DFT results

GaInO<sub>4</sub>Zn (P2/m), P atom occupying an O lattice site, Ga and Zn ordered in rows, charge 0, spin 1/2, on the O site with 2 Ga and 2 Zn at a mean 2.03 Å, about Cs symmetry, nucleus: P with 2 Ga at 2.21 Å and 2 Zn at 2.22 to 2.42 Å, part of the defect and with the most spin
functional: DD-PBE0 on HSE06 geometries
remark: this charge is never the stable one; the isotropic part lacks core polarization
isotropic ³¹P hyperfine coupling constant: 197 MHz
³¹P dipolar HFC A<sub>dip</sub> (A∥ = A<sub>iso</sub> + 2A_dip): 235 MHz

α-cristobalite SiO2(101) with 4.9 single silanols per nm², band of the C-C stretch of CH bonded to two C and Hf (mixed with the bend of CH bonded to two C and Hf; the highest in wavenumber of 3 such; 2 modes per cell) at the reacting site after the step O-H* + Hf(MeCp)2Me(OMe) → O-Hf(MeCp)2(OMe)* + CH4, 1.6 nm² cell
functional: r²SCAN+rVV10
remark: not checked against measurements; the product may have lower forms
surface-normal component of the infrared intensity per cell: 1.5 km/mol

clean Ru(0001), reaction HfCl4 → HfCl3* + Cl* at a full inhibitor layer of butanethiol (bound by BuSH → C4H9S* + ½ H2; 5.7 per nm²), 1.57 nm² cell, gas at 10 Pa
functional: transition-state theory on rev-vdW-DF2//r²SCAN+rVV10
remark: not checked against measurements; from a constrained structure, not a true saddle; the inhibitors move aside, over an unknown barrier; the product can fall back, so it assumes a further step that takes 1 s; the top may be a constrained point on the way into the layer; with estimated vibrations
log10(r<sub>net</sub> / s⁻¹) per site at 150 °C, competing reactions neglected: -28.0
log10(r<sub>net</sub> / s⁻¹) per site at 250 °C, competing reactions neglected: -25.2
log10(r<sub>net</sub> / s⁻¹) per site at 350 °C, competing reactions neglected: -23.2

Si(100)-(2×1), with one F on each dimer atom, one impact of a neutral 35 eV Ar atom, incident along the normal, on a line that passes 1.31 Å from Si 2.5 Å below the top and 0.63 Å from Si 3.9 Å below the top, slab at 0 K, depths below the host's highest atom, negative above it
functional: r²SCAN molecular dynamics
remark: one trajectory, not a mean
distance from the impinging particle to its closest neighbor after 31.4 fs of simulation time: 2.66 Å
distance from the impinging particle to its closest neighbor after 36.7 fs of simulation time: 2.27 Å
distance from the impinging particle to its closest neighbor after 59.6 fs of simulation time: 1.61 Å
distance from the impinging particle to its closest neighbor after 69.5 fs of simulation time: 2.08 Å
distance from the impinging particle to its closest neighbor after 237.8 fs of simulation time: 2.80 Å
distance from the impinging particle to its closest neighbor after 360.8 fs of simulation time: 2.70 Å

unsupported 6-cation-layer HfO<sub>2</sub> (001) slab cleaved from the tetragonal P42/nmc phase, indexed on a 3.6 × 3.6 × 5.2 Å cell, with 3 H2O taken up on each face per 25 Å² cell
functional: one-shot HSE06 on r²SCAN+rVV10 orbitals and geometries
remark: not checked against measurements; the film left that phase as it relaxed, and what it became depends on the search; some molecules are loosely bound and turn easily; sensitive to the arrangement of H; the k-mesh can miss a band edge
ionization energy of the surface with the higher vacuum level: 7.76 eV
ionization potential (IP) at the face with the lower vacuum level: 7.72 eV
E<sub>EA</sub> on the high-vacuum-level side of the film: 1.62 eV
electron affinity (E<sub>vac</sub> − E<sub>C</sub>), lower-E<sub>vac</sub> surface: 1.57 eV
calculated energy gap (counting any surface states): 6.1 eV